Calculated properties

ZrRhCu in Cmcm
functional: r²SCAN
net magnetization: 0.00 μB per atom

NaLiS in P4/nmm, spin-unpolarized
functional: r²SCAN
mass density: 1.97 g/cm³
cohesive energy Ec: 3.27 eV/atom